Simulation summary

interfacial Zr in the Cu(111)/SiO2(0001) coincidence interface (crystalline SiO2, α-quartz structure, O-terminated) (optimal segregation site, A = 0.66 nm² per solute, coincidence lattice of 4:1 surface meshes, azimuthal rotation 0°, SiO2 strained by 2.8% and 2.8%) was studied in r²SCAN (remark: an idealized interface, with no sites tried inside the SiO2), where its shortest Zr–O interatomic distance involving the solute equals 1.92 Å, its shortest Zr–Cu interatomic distance involving the solute equals 2.53 Å, its net Bader charge of the Zr solute equals 2.36 e and its V_Vor(Zr solute) equals 12.7 Å3.